DFT results

According to MACE-MPA-0+D3(BJ) (machine-learned potential), BaSrZrSnO$_6$ (P4/mmm) (2 + 2 superlattice) has a compression modulus of 148 GPa.

At the LDA level, a sheet of NbS2 (two layers, turned 180°, S over a hollow) shows a density of states within about 0.2 eV of the Fermi energy of 0.817 states/eV per atom and a bilayer E$_{bind}$ per unit area of 0.347 J m⁻².

At the PBEsol level, MnFe$_3$Pt$_2$Ni$_2$ (Amm2) shows a unit-cell edge length a of 3.717 angstrom, a cell length b of 7.327 angstrom, a c of 7.266 angstrom, a ρ of 12.25 g/cm^3, a mean NN distance of 2.538 angstrom and a mean bond length at the Ni site for 12-fold coordination of 2.585 angstrom.

At the MACE-MPA-0 (machine-learned potential) level, W$_2$CrMoN$_4$ (P$\bar{3}$m1) (1 + 1 superlattice) shows a G$_{VRH}$ of 185.9 GPa, a Young's modulus (Voigt–Reuss–Hill average) of 484.3 GPa, a highest phonon frequency at q = 0 for the cell used in the calculation of 622.4 1/cm, a Poisson's ratio (Voigt–Reuss–Hill average) of 0.303, a v$_L$ (polycrystal) of 7.320 km s⁻¹ and a polycrystalline transverse sound velocity of 3.895 km s⁻¹.

According to MACE-MPA-0 (machine-learned potential), AsMoP2SbW (Cm) (1 + 1 superlattice) has a compression modulus of 145 GPa.

According to PBEsol, Mg$_2$Cu$_2$SnSb (P$\bar{4}$m2) (1 + 1 superlattice) has a volume of 19.4 Å^3/atom.

At the PBE level, Pb$_2$Sn$_2$S$_2$TeSe (Pm) (2 + 2 superlattice) shows a mean bond length at the Se site for 6-fold coordination of 3.114 angstrom and a mean bond length at the Te site for 6-fold coordination of 3.203 angstrom.

According to PBEsol, a sheet of SnBiSbTe$_4$ (two layers, turned 180°, Te over a deeper Te) (remark: doubtful) has an IP of 4.81 eV.

At the PBEsol level, NbVW$_2$Ge$_4$Si$_4$ (Pmmm) (1 + 1 superlattice) shows a calculated bandgap energy of 0.00 eV.

At the WC level, HfZrTi$_2$Ge$_4$ (P2/m) (2 + 2 superlattice) shows a density of states within about 0.4 eV of the Fermi energy of 0.528 states/eV per atom.

According to PET-OMAD-S+D3(BJ) (machine-learned potential), a sheet of SnZnSe$_2$ (two layers, parallel, Se over Se) has a bilayer E$_{bind}$ per unit area of 0.362 J m⁻².

At the PET-OMAD-S (machine-learned potential) level, Hg$_2$MgZnSe$_2$Te$_2$ (Pmm2) (2 + 2 superlattice) shows a volume of 29.4 Å^3/atom.

At the PBE level, ScNbRu2 (Fm-3m) (remark: doubtful: it includes the strain energy of another functional's geometry) shows an E$_f$ of -0.51 eV/atom.

According to PBE, TiNbTa$_2$Si$_8$ (C222) (2 + 2 superlattice) has an E$_f$ of -0.50 eV/atom.

At the PBE+D3(BJ) level, a sheet of WSe$_2$ (two layers, turned 180°, Se over a hollow) shows a bilayer E$_{bind}$ per unit area of 0.507 J m⁻².

According to PBEsol, Al$_3$PSbAs (Pmm2) (2 + 2 superlattice) has a ρ of 3.574 g/cm^3, a mean NN distance of 2.437 angstrom, a unit-cell edge length a of 4.084 angstrom, a cell length b of 12.23 angstrom, a c of 11.48 angstrom and a mean bond length at the As site for 4-fold coordination of 2.481 angstrom.

According to PBEsol, Zr$_2$AlAsTe$_2$ (P$\bar{4}$m2) has a calculated bandgap energy of 0.00 eV.

At the GW (G0W0@LDA) level, zinc-blende AlP shows a calculated bandgap energy of 2.40 eV. When it is measured, the band gap is 2.45 eV (300 K, indirect).

According to PBE+D3(BJ), a sheet of TaS$_2$ (two layers, parallel, S over Ta) has a unit-cell edge length a of 3.306 angstrom, a mean NN distance of 2.469 angstrom, a thickness between the outermost atoms of 9.117 angstrom and a distance between the centres of the two layers of 5.979 angstrom.

At the SCAN level, ScBN2 (P3m1) (remark: doubtful) shows an average electron effective mass of 0.99 m_0.

According to Stillinger-Weber (force field), CdZnSeTe (R3m) has a volume of 28.1 Å^3/atom.

According to PET-OMat-S (machine-learned potential), B4Fe2NiPt (Pm) (1 + 1 superlattice) has an E$_f$ of -0.18 eV/atom.

According to LDA (VWN), B3 AlAs has a calculated bandgap energy of 1.37 eV. Measurements on AlAs (F-43m) find a band gap of 2.15 eV (zinc blende, 300 K, indirect).

At the PET-OMAD-S (machine-learned potential) level, CuPt-ordered InGaSb$_2$ shows an E$_f$ of -0.08 eV/atom.